A (1-10) slab of Eu8In3 [P-1, triclinic] (top layer Eu, then Eu3In2) was studied in r²SCAN, where its surface energy σ equals 0.64 J/m². Within r2SCAN+rVV10, Sn5O6 [P2_1/c, monoclinic] is found to have an energy above the ground-state hull of 38 meV atom⁻¹, a cohesive energy of 4.69 eV atom⁻¹, a mass density of 6.05 g/cm³ and a formation energy with SOC of -1.550 eV atom⁻¹. Sulfur incorporated on the fluorine sublattice (S_F) in Mg2(SeO3)F2 [Pnma, orthorhombic] was studied in r2SCAN with HSE06 band edges, where its (3+/2+) defect level above the top of the valence band equals 0.88 eV, its (3+/2+) defect level below the bottom of the conduction band equals 5.93 eV, its (2+/1+) defect level above the top of the valence band equals 1.37 eV, its (2+/1+) defect level below the bottom of the conduction band equals 5.44 eV, its acceptor ionization energy (0/1-) equals 3.74 eV and its (0/1-) defect level below the bottom of the conduction band equals 3.06 eV. Within r2SCAN+rVV10 with HSE06 band edges, Sn on In's site in InAl2As3 [Cc] (in the growth that favours it most) is found to have a ΔEf(q = +1) with the Fermi energy at the VBM of -0.74 eV, a ΔEf(q = 0) with the Fermi energy at the VBM of 0.98 eV and a ΔEf(q = -1) with the Fermi energy at the VBM of 2.92 eV. Within r2SCAN+rVV10 with HSE06 band edges, calcium incorporated on the molybdenum sublattice (Ca_Mo) in 2H-MoS2 [P6_3/mmc, hexagonal] (remark: further charges may be stable) is found to have an unpaired electron number in the q = 0 state of 2. Within r²SCAN, a small electron polaron in Ca6SnO8 [Fm-3m, cubic] (remark: no self-trapped carrier was found) is found to have a trapping energy E_trap of 0.00 eV. Within r2SCAN+rVV10, a (10-10) slab of K6MnS4 [P6_3mc, hexagonal] (top layer K, then 2 K, from the bulk band edges) is found to have an E_vac − E_CBM of 0.59 eV. Within r²SCAN, L12 Cu3Ag is found to have an E_f of 0.10 eV atom⁻¹.